Simulation summary

At the r2SCAN meta-GGA level, Pb5SnS5Se (Pm) (+1% uniaxial strain along [100]) shows a strain-induced change in total energy of 0.339 meV/atom and a uniaxial stress (+ tensile, − compressive) of 0.413 GPa.

According to HSE06 hybrid DFT, MgBeZn4S6 (Cm) has a calculated electronic band gap of 3.87 eV.